r²SCAN+rVV10//rev-vdW-DF2 gives the reaction Ru(C6H6)(tmm)* → Ru(CH2C(CH)CH2)(C6H6)* + H* on Ru(0001) precovered with 7.5 CO per nm² (1.59 nm² cell, tmm: trimethylenemethane) (remark: the same calculation in rev-vdW-DF2 missed its lab check on clean surfaces' barriers; any barrier to entering the layer is left out) an energy of the transition state relative to the gas-phase reactant of -1.74 eV.
optB88-vdW//rev-vdW-DF2 gives the reaction Rh(acac)(cod)* → Rh(cod)* + acac* on Rh(111) precovered with 10.2 Si per nm² (1.57 nm² cell, acac: acetylacetonate, cod: 1,5-cyclooctadiene) (remark: the same calculation in rev-vdW-DF2 missed its lab check on clean surfaces' barriers; only an estimate, as no saddle converged) an energy of the transition state relative to the gas-phase reactant of -3.51 eV.
RPBE//rev-vdW-DF2 gives the reaction MoH2Cp2* → MoHCp2* + H* on Mo(110) precovered with 11.4 H per nm² (1.75 nm² cell) an energy of the transition state relative to the gas-phase reactant of -1.08 eV and an energy of the transition state less that on the clean surface, both relative to the gas of 1.11 eV.
r²SCAN+rVV10//rev-vdW-DF2 gives IrCl(CO)<sub>3</sub>(ads) → IrCl(CO)<sub>2</sub>(ads) + CO(ads) on Zn-covered Ir(111), initial Zn coverage 15.5 atoms nm⁻² (1.03 nm² cell) (remark: the same calculation in rev-vdW-DF2 missed its lab check on clean surfaces' barriers; the barrier may be too high, as the path starts above the reactants' lowest state; the path may rise further; only an estimate, as no saddle converged; further bonds break past the saddle) an energy of the transition state relative to the gas-phase reactant of -0.21 eV.